{"formula": "Cs2BiInBr6", "sg": "P21/c", "xc": "r2SCAN + spin-orbit coupling", "valence-band spin splitting [meV]": 0.00, "valence-band spin-splitting coefficient α [eV Å]": 0.00, "CB spin splitting [meV]": 0.00, "spin-splitting coefficient αCB [eV Å]": 0.00}
{"formula": "VNiCa₂O₆", "sg": "P2₁/m", "xc": "r2SCAN+U", "calculated width of the forbidden gap in the insulating spin sub-band [eV]": 1.85}
{"formula": "Mg2Rh3P", "sg": "R-3m", "xc": "r²SCAN", "absorption cross section per particle volume (C_abs/V) for a small sphere immersed in water, 400 to 700 nm [μm²/μm³]": 15, "absorption cross section per particle volume (C_abs/V) for a small sphere immersed in water, 700 to 1350 nm [μm²/μm³]": 4.9}
{"formula": "Mg2Ti2Ir3", "sg": "R-3m", "xc": "r²SCAN", "absorption cross section per particle volume (C_abs/V) for a small sphere immersed in water, 400 to 700 nm [μm²/μm³]": 12, "absorption cross section per particle volume (C_abs/V) for a small sphere immersed in water, 700 to 1350 nm [μm²/μm³]": 5.9}
{"formula": "Ga₂Pd₄MgSc", "sg": "R3̄m", "xc": "r²SCAN", "unscreened Drude plasma energy [eV]": 5.40, "lowest principal unscreened plasma frequency [eV]": 4.74, "lowest volume plasmon energy Ep [eV]": 13.11, "plasmonic figure of merit −ε′/ε″ at 633 nm": 0.05, "fraction of incident sunlight absorbed by an opaque specimen [%]": 37, "daylight transmittance of a 10 nm film [%]": 36}
{"formula": "Sn₃Rb₂Cl₈", "sg": "C2/m", "xc": "r2SCAN+rVV10", "calculated VBM–CBM gap [eV]": 3.0}
{"formula": "C₂₂H₃₆CoN₆O₁₂", "sg": "P1̄", "xc": "r2SCAN+rVV10", "onset of opposite-spin states below the top of the valence band [eV]": 0.38, "absolute difference between majority- and minority-spin CBM energies [eV]": 0.22}
{"formula": "Co₂Cr", "sg": "Cmcm", "xc": "r²SCAN", "modulus of rigidity (G) [GPa]": 96.3, "tensile modulus [GPa]": 236, "Poisson ratio (ν)": 0.22, "calculated density [g/cc]": 8.50, "bulk modulus [GPa]": 139, "universal anisotropy": 0.60}
{"formula": "Ga₅Co₂Ti₄", "sg": "P2/m", "xc": "r²SCAN", "bulk resistivity times mean free path along the axis where the product is largest [×10⁻¹⁶ Ω m²]": 56.4}
{"formula": "Au₇PdSr₂", "sg": "P4̄m2", "xc": "r²SCAN", "ΔHf [eV atom⁻¹]": -0.5}
{"formula": "La₂CaSr₃Te₆", "sg": "C2/m", "xc": "r2SCAN+rVV10", "single-crystal elastic constant C11 [GPa]": 103, "single-crystal elastic constant C12 [GPa]": 13.1, "single-crystal elastic constant C13 [GPa]": 16.9, "single-crystal elastic constant C22 [GPa]": 77.7, "single-crystal elastic constant C23 [GPa]": 44.0, "single-crystal elastic constant C33 [GPa]": 73.4}
{"formula": "GaAu₃Sb", "sg": "P2₁/m", "case": "121Sb Mössbauer spectrum", "xc": "r²SCAN", "δ(Sb) relative to InSb [mm/s]": -0.82, "Sb Mössbauer quadrupole coupling constant e²qQ [mm/s]": 5.92, "electric field gradient Vzz at Sb [×10²¹ V/m²]": -13.5, "asymmetry parameter η of the Sb EFG tensor": 0.59}
{"formula": "HfRb₂I₂Cl₄", "sg": "I4/mmm", "xc": "r2SCAN+rVV10", "size of the Hf NMR quadrupolar coupling CQ [MHz]": 1695, "max. NQR freq. (Hf) [MHz]": 363, "electric field gradient Vzz at I [×10²¹ V/m²]": 20.9, "asymmetry parameter η of the I EFG tensor": 0.00, "size of the I NMR quadrupolar coupling CQ [MHz]": 348, "max. NQR freq. (I) [MHz]": 104}
{"formula": "UCd₂O₅", "sg": "C2/c", "xc": "r²SCAN", "E_above_hull [meV/atom]": 22, "cohesion energy [eV atom⁻¹]": 5.01, "calculated density [g/cc]": 7.70, "SOC-corrected formation energy [eV atom⁻¹]": -2.314}
{"formula": "ZrMoSi", "sg": "I4/mmm", "xc": "r²SCAN", "plasma frequency [eV]": 4.42, "rms electron group velocity at EF [×10⁵ m/s]": 5.30, "interconnect figure of merit ρλ [×10⁻¹⁶ Ω m²]": 14.2, "lowest plasma frequency ωp [eV]": 4.41, "largest principal plasma frequency [eV]": 4.43, "best-axis ρλ [×10⁻¹⁶ Ω m²]": 13.9}
{"formula": "perovskite thulium nickelate", "sg": "Pnma", "xc": "r2SCAN+U", "calculated density [g/cc]": 8.90}
{"formula": "MnY₂Na₃Se₆", "sg": "C2/m", "xc": "r²SCAN", "μ_0M_s [T]": 0.16, "spin polarisation P(EF) [%]": 100}
{"formula": "CsGeF₅", "sg": "Imma", "xc": "r²SCAN", "5p-projected electron count per Cs site in the occupied bands": 6.0, "Cs 5p-band center vs. VBM (occupied states) [eV]": -3.83, "4s-projected electron count per Ge site in the occupied bands": 0.5, "Ge 4s-band center vs. VBM (occupied states) [eV]": -6.79, "4p-projected electron count per Ge site in the occupied bands": 0.7, "Ge 4p-band center vs. VBM (occupied states) [eV]": -3.78}
{"formula": "CaNi4Cu8", "sg": "I4/mmm", "xc": "r²SCAN", "volume [Å³ per atom]": 12}
{"formula": "ordered Zr₀.₅Ti₀.₅Zn₂", "sg": "Pmmm", "xc": "r²SCAN", "DOS at the Fermi level [per eV per atom]": 0.64}
{"formula": "In₂Ni₄N", "sg": "I4/mmm", "xc": "r²SCAN", "imaginary part of the dielectric constant due to interband transitions at 0.5 eV": 104, "imaginary part of the dielectric constant due to interband transitions at 0.75 eV": 35, "imaginary part of the dielectric constant due to interband transitions at 1 eV": 20, "imaginary part of the dielectric constant due to interband transitions at 1.25 eV": 18, "imaginary part of the dielectric constant due to interband transitions at 1.5 eV": 16, "imaginary part of the dielectric constant due to interband transitions at 2 eV": 13}
{"formula": "Rb₂GaI₆O₁₈", "sg": "R3̄", "xc": "HSE", "calculated VBM–CBM gap [eV]": 0.0}
{"formula": "NiPtCuIn", "sg": "F-43m", "xc": "r²SCAN", "real part of the relative permittivity at 633 nm": -5.8, "absorptive part ε2 of the complex permittivity for 633 nm light": 19}
{"formula": "Sn₇AgBa₂", "sg": "P4̄m2", "xc": "r²SCAN", "unscreened Drude plasma energy [eV]": 4.51, "lowest principal unscreened plasma frequency [eV]": 1.08, "lowest volume plasmon energy Ep [eV]": 10.90, "plasmonic figure of merit −ε′/ε″ at 633 nm": 0.20, "fraction of incident sunlight absorbed by an opaque specimen [%]": 38, "daylight transmittance of a 10 nm film [%]": 22}
{"formula": "InRhVTi", "sg": "F4̄3m", "xc": "r²SCAN", "5s-projected electron count per In site in the occupied bands": 1.2, "In 5s-band center vs. VBM (occupied states) [eV]": -7.09, "5p-projected electron count per In site in the occupied bands": 2.6, "In 5p-band center vs. VBM (occupied states) [eV]": -3.39}
{"formula": "NbTh₂B₆C₃", "sg": "P6/mmm", "xc": "r²SCAN", "occupied B 2p band centre relative to EF [eV]": -5.15, "2p-projected electron count per C site in the occupied bands": 3.2, "occupied C 2p band centre relative to EF [eV]": -4.69}
{"formula": "AuCeBaTeSe₂", "sg": "Cmcm", "xc": "r2SCAN+rVV10", "electric field gradient Vzz at Ba [×10²¹ V/m²]": -3.60, "asymmetry parameter η of the Ba EFG tensor": 0.32, "size of the Ba NMR quadrupolar coupling CQ [MHz]": 20.6, "max. NQR freq. (Ba) [MHz]": 10.5, "electric field gradient Vzz at Te [×10²¹ V/m²]": -23.3, "asymmetry parameter η of the Te EFG tensor": 0.38}
{"formula": "Ir2Cu3Zn4", "sg": "C2/m", "xc": "r²SCAN", "absorption cross section per particle volume (C_abs/V) for a small sphere immersed in water, 400 to 700 nm [μm²/μm³]": 20, "absorption cross section per particle volume (C_abs/V) for a small sphere immersed in water, 700 to 1350 nm [μm²/μm³]": 4.6}
{"formula": "GaAuLa₂", "sg": "Amm2", "xc": "r²SCAN", "shortest Au–Ga distance [Å]": 2.91, "shortest La–Au distance [Å]": 3.19, "shortest La–Ga distance [Å]": 3.20}
{"formula": "YPtF7", "sg": "P21/c", "xc": "r²SCAN", "4d-projected electron count per Y site in the occupied bands": 0.9, "Y 4d-band center vs. VBM (occupied states) [eV]": -3.97, "5d-projected electron count per Pt site in the occupied bands": 7.3, "Pt 5d-band center vs. VBM (occupied states) [eV]": -3.22, "2p-projected electron count per F site in the occupied bands": 5.5, "F 2p-band center vs. VBM (occupied states) [eV]": -3.36}
{"formula": "K2BaThTe4", "sg": "P2/m", "xc": "HSE", "calculated VBM–CBM gap [eV]": 1.9}
{"formula": "lead tetrafluoride", "sg": "I4/mmm", "xc": "r2SCAN+rVV10", "6s-projected electron count per Pb site in the occupied bands": 0.8, "Pb 6s-band center vs. VBM (occupied states) [eV]": -5.89, "6p-projected electron count per Pb site in the occupied bands": 0.6, "Pb 6p-band center vs. VBM (occupied states) [eV]": -2.66, "2p-projected electron count per F site in the occupied bands": 5.5, "F 2p-band center vs. VBM (occupied states) [eV]": -1.18}